First-principles data

zinc indium gallium oxide (ZnInGaO₄) (R3m), Na-for-In substitution (Na_{In})
functional: DD-RSH-CAM
emission width at 300 K (electron capture at charge -1): 0.67 eV

α-quartz SiO2 (P3221), Cu on Si's site
functional: hybrid DFT (HSE06)
remark: less sure for a partly filled d or f shell; the host's gap may be too narrow; this method missed its lab check
transition level above valence band (0/-1): 1.92 eV
transition level below conduction band (0/-1): 5.90 eV
transition level above valence band (-1/-2): 4.30 eV
transition level below conduction band (-1/-2): 3.52 eV